Simulation summary

crystal, symmetry, functional, remark, result
ordered Rb₀.₅Na₀.₅MgH₃, #225, HSE, -, theoretical direct gap Eg^dir 4.07 eV
η-Cu₂In, #194, r²SCAN, -, net magnetic moment μ 0.00 Bohr magnetons per atom
CaNiC, #131, r²SCAN, -, net magnetic moment μ 0.00 Bohr magnetons per atom
Ba₂Hg, #139, r2SCAN+rVV10, -, formation energy -0.44 eV atom⁻¹
Cs2CeCl6, Fm-3m, the Bethe-Salpeter equation (on r2SCAN's bands), -, BSE binding energy of the lowest singlet exciton 1.904 eV; first bright exciton energy above S1 297 meV; total oscillator strength per unit volume of the lowest-energy bright exciton 0.20 per nm³; energy of the lowest singlet exciton relative to the lowest triplet 38.0 meV
Ti₂NH, #166, r²SCAN, -, calculated density 4.88 g/cm³; decomposition energy (negative if stable) 65 meV per atom; total density of states (TDOS) at EF 0.36 per eV per atom
Tl₂CdSe₂, #72, HSE, -, theoretical Eg 1.40 eV
ThSn₂, #63, r²SCAN, -, calculated density 9.09 g/cm³; decomposition energy (negative if stable) -52 meV per atom; cohesive energy 4.74 eV atom⁻¹; total density of states (TDOS) at EF 0.35 per eV per atom
(HF)(NF₃), #36, r2SCAN+D3, -, net magnetic moment μ 0.00 Bohr magnetons per atom
InZrSe2, P-3m1, "r2SCAN, for the best-conducting or the mean polarisation", above a zero of ε1 at 1.32 eV that is too damped to count, energy of the first plasmon for the polarisation of highest conductivity or averaged over polarisations 15.38 eV
K5Li5Sb2, P3m1, r²SCAN, -, net magnetic moment μ 0.00 Bohr magnetons per atom
MoP, P63/mmc, isotropic Eliashberg theory in PBEsol, -, isotropic Migdal–Eliashberg critical temperature 1.0 K
α-CuAlCl₄, -, r²SCAN, -, calculated density 2.61 g/cm³; decomposition energy (negative if stable) -9 meV per atom; cohesive energy 3.51 eV atom⁻¹
Hg₂Mo₂O₇, #2, "r2SCAN with independent particles and HSE06's gap, at 589 nm", -, birefringence Δn at 589 nm for a photon energy below the direct gap 0.527; refractive index n at 589 nm (below the direct band gap) 2.53
CaLaSi₂H₂, #38, GGA-PBEsol, -, V/N 16.5 Å3/atom
SrCuH, #166, r²SCAN, -, V/N 19.4 Å3/atom
CsZnSb(SO4)3, P63, r²SCAN, without LO-TO splitting, top zone-centre optical mode 1266 1/cm
LuThS2, R-3m, r²SCAN, -, calculated density 9.13 g/cm³; decomposition energy (negative if stable) 3 meV per atom; cohesive energy 6.10 eV atom⁻¹; total density of states (TDOS) at EF 0.49 per eV per atom
ordered I₀.₅Cl₀.₅O₂, #15, r2SCAN+D4, -, calculated density 3.26 g/cm³; decomposition energy (negative if stable) 332 meV per atom
Nb₂ZnN, #194, GGA-PBEsol, -, net magnetic moment μ 0.00 Bohr magnetons per atom
Cs₂SnI₆ double perovskite, -, r2SCAN+rVV10, -, calculated density 4.86 g/cm³; decomposition energy (negative if stable) -34 meV per atom; cohesive energy 2.61 eV atom⁻¹
ordered Rb₀.₅Na₀.₅BeF₃, #1, HSE, -, theoretical Eg 9.50 eV
NbTe, Fm-3m, GGA-PBEsol, -, calculated density 8.19 g/cm³; total density of states (TDOS) at EF 1.48 per eV per atom
NaTaO₂, #187, r2SCAN+rVV10, -, theoretical Eg 1.66 eV